Calculated properties

According to PBEsol, Ni substituting for Ag in B11 TiAg (space group P4/nmm) (25% Ni) has an average DOS within approximately ±0.4 eV of the Fermi level of 0.628 states/eV per atom.
At the r²SCAN+rVV10 level, VMnHf6N2 (space group Amm2) (remark: doubtful: the cell and its end members may not have kept one structure) shows a mixing enthalpy with respect to Cmcm Hf3MnN and Cmcm Hf3VN of -66.50 meV/atom.
According to MACE-MPA-0 (machine-learned potential), AgTi2Zr3 (space group P4/mmm) (remark: without LO-TO splitting) has a top zone-centre optical mode of 196 cm⁻¹.
According to HSE06, P replacing Cu (P_Cu) in CuCa2O3 (space group Immm) (1/5 substitution) has an average DOS within approximately ±0.4 eV of the Fermi level of 0.096 states/eV per atom.
At the v2-sregTM level, Pd3PtSe8 (space group C2/m) shows an average DOS within approximately ±0.4 eV of the Fermi level of 0.357 states/eV per atom.
According to r²SCAN+D3(BJ), the (010) surface plane of In4La3Mg2 (space group C2/m) (thickness t = 9.9 Å) has a work function Φ of 3.46 eV.
According to HSE06, Hg replacing Zn (Hg_Zn) in InZn2PN4 (space group Pmn2_1) (1/8 substitution) has an a-axis length of 6.394 Å, a cell parameter along the b axis of 5.593 Å, a cell parameter along the c axis of 5.271 Å, a mean dopant-site bond length (CN = 4) of 2.230 Å and a volume change per atom of 2.299 %.
At the r2SCAN level, neutral antisite Zr on the Cu sublattice (Zr_Cu) in CuZr2Hf (space group P4/mmm) (32-atom cell, chemical potentials of the pure elements) shows a ΔEf of 1.98 eV.
At the HISS level, the (11-20) surface plane of Zn2TlCsSb2 (space group P-3m1) (thickness t = 11.3 Å) shows a CBM depth below vacuum of 2.95 eV.
At the rVV10 level, a sheet of HfTaSe2Te2 (space group P2/m) (1 layer) shows an average DOS within approximately ±0.2 eV of the Fermi level of 0.502 states/eV per atom.
At the TASK level, HfCa6O8 (space group Fm-3m) shows a conduction-band effective mass of 0.75 m_0.
At the HSE06 level, MoVTi4 (space group Amm2) shows a theoretical E_gap of 0.00 eV.
According to HSE06+D3(BJ), a two-dimensional crystal of TaZrHf2Se8 (space group Pm) (1-layer) has an average DOS within approximately ±0.2 eV of the Fermi level of 0.191 states/eV per atom.
According to r2SCAN, a neutral Fe-on-Rh antisite in CrFe4Rh (space group F-43m) (24-atom cell, from the pure elements) (remark: doubtful) has a ΔEf of 0.68 eV.
At the HISS level, the (111) surface of YbIn3 (space group Pm-3m) (7.9 Å film) (remark: doubtful: it includes the strain energy of another functional's geometry) shows a surface energy of 0.68 J m-2.
At the HSEsol level, the (001) surface plane of ZrCdF6 (space group Fm-3m) (thickness t = 4.2 Å) shows a theoretical E_gap of 6.56 eV.